Simulation summary

SnAl$_{2}$Se$_{4}$ (space group I4/m) by r2SCAN+rVV10 -> mean Bader basin volume (Al) 6.0 Å³, mean Bader basin volume (Sn) 28.8 Å³, mean Bader basin volume (Se) 35.8 Å³
ScTiAs (space group I4/mmm) by r²SCAN -> mean Bader basin volume (Sc) 12.0 Å³, mean Bader basin volume (Ti) 13.9 Å³, mean Bader basin volume (As) 27.8 Å³
CoLi$_{2}$P$_{2}$O$_{7}$ (space group C2/c) by r2SCAN+U -> mean Bader basin volume (Li) 3.1 Å³, mean Bader basin volume (Co) 12.4 Å³, mean Bader basin volume (P) 2.9 Å³, mean Bader basin volume (O) 17.4 Å³
InZn$_{2}$TiHf (space group Amm2) by r²SCAN -> mean Bader basin volume (Hf) 16.6 Å³, mean Bader basin volume (Ti) 13.0 Å³, mean Bader basin volume (Zn) 16.9 Å³, mean Bader basin volume (In) 23.8 Å³
In$_{2}$Au$_{3}$Ag$_{3}$ (space group Pmmm) by r²SCAN -> mean Bader basin volume (Ag) 17.1 Å³, mean Bader basin volume (Au) 20.8 Å³, mean Bader basin volume (In) 16.7 Å³
Au$_{2}$Ag$_{2}$ZrMg$_{2}$Sc (space group P$\bar{4}$m2) by r²SCAN -> mean Bader basin volume (Sc) 11.4 Å³, mean Bader basin volume (Mg) 6.0 Å³, mean Bader basin volume (Zr) 14.7 Å³, mean Bader basin volume (Ag) 25.0 Å³, mean Bader basin volume (Au) 30.6 Å³
Sn$_{2}$CoBa$_{3}$O$_{9}$ (space group P$\bar{3}$m1) by r2SCAN+U -> mean Bader basin volume (Ba) 21.1 Å³, mean Bader basin volume (Co) 7.2 Å³, mean Bader basin volume (Sn) 9.6 Å³, mean Bader basin volume (O) 12.7 Å³
BiHfSc (space group I4/mmm) by r²SCAN -> mean Bader basin volume (Sc) 13.5 Å³, mean Bader basin volume (Hf) 20.8 Å³, mean Bader basin volume (Bi) 37.3 Å³